| Crystal | Symmetry | Case | Method | Remark | Result | experiment |
|---|---|---|---|---|---|---|
| FeCr<sub>2</sub> | Cmcm | - | r2SCAN | - | computed band gap E<sub>g</sub> 0.00 eV | - |
| cubic Laves phase Co<sub>2</sub>Zr | - | (001) biaxial strain, ε = +0.5% | LDA | - | N(E) within ~0.2 eV of E<sub>F</sub> 1.272 states/eV per atom | - |
| Al<sub>5</sub>Sb<sub>3</sub>Se<sub>3</sub> | Pmm2 | uniaxial [010] strain of +2.4%, laterally clamped | HLE17 | - | electron band mass 0.22 mₑ | - |
| Be<sub>3</sub>PbS<sub>3</sub>Se | Pmm2 | - | r2SCAN | - | heat of formation -0.83 eV per atom | - |
| W<sub>2</sub>NiCoP<sub>4</sub> | P-3m1 | - | AM05 | - | computed band gap E<sub>g</sub> 0.00 eV | - |
| PdIn5 | P4/mmm | -1.5% uniaxial strain along [110] | r2SCAN | - | N(E) within ~0.2 eV of E<sub>F</sub> 0.361 states/eV per atom; strain energy 0.838 meV per atom; longitudinal stress in uniaxial tension (+) or compression (−) -0.720 GPa | - |
| TlMgSbBr6 | P312 | - | PBEsol | - | electron band mass 1.01 mₑ | - |
| LuZrBi | P4/nmm | - | PBEsol+U | - | N(E) within ~0.2 eV of E<sub>F</sub> 0.836 states/eV per atom | - |
| C<sub>22</sub>H<sub>8</sub>NiO<sub>6</sub>S<sub>12</sub> | P2<sub>1</sub>/c | - | LDA | doubtful | electron band mass 1.78 mₑ | - |
| Sb2O2Te | I4/mmm | - | LDA | doubtful: it includes the strain energy of another functional's geometry | heat of formation -0.99 eV per atom | - |
| Al<sub>2</sub>Ca<sub>2</sub>S<sub>5</sub> | P-3m1 | - | PET-MAD-S 1.6+D3(BJ) (machine-learned potential) | - | frequency of the lowest Γ-point optical mode (negative values denote imaginary frequencies) 58.72 cm⁻¹ | - |
| Ac2HfN2S2 | I4/mmm | -1.5% uniaxial strain along [001] | HSE06 | - | a-axis lattice constant 4.304 angstrom; cell length c 14.89 angstrom; crystal density 8.722 g cm⁻³; mean NN distance 2.466 angstrom; shortest center-to-vertex distance in the S coordination polyhedron 2.603 angstrom; longest S–neighbour distance in the first coordination sphere 2.603 angstrom | - |
| BiLaKCsS<sub>4</sub> | P2/m | - | r2SCAN+D3(BJ) | doubtful | electron band mass 0.47 mₑ | - |
| Au<sub>4</sub>Mo | C2/m | (010) biaxial strain, ε = -1% | PBEsol+DMFT | - | largest persistent d-electron local moment in the paramagnet 1.455 Bohr magnetons; largest unscreened (instantaneous) d-shell local moment 2.321 Bohr magnetons; mass enhancement m*/m 2.032 | - |
| Cu<sub>3</sub>SbS<sub>4</sub> | P-43m | (110) biaxial strain, ε = -3% | WC | - | computed band gap E<sub>g</sub> 0.00 eV | unstrained Cu3SbS4 (famatinite, I-42m): band gap 0.74 eV (298 K) |
| Sc<sub>2</sub>Ba<sub>2</sub>O<sub>5</sub> | Pbam | under 6 GPa | RS-DDH | - | strong-absorption onset (α = 10 μm⁻¹) 6.174 eV; reflectance (589 nm) 10.71 %; real part of the complex refractive index at 589 nm 1.973; extinction coefficient k at 589 nm 0.000; real part of the complex refractive index at 193 nm 2.532; extinction coefficient k at 193 nm 0.207 | - |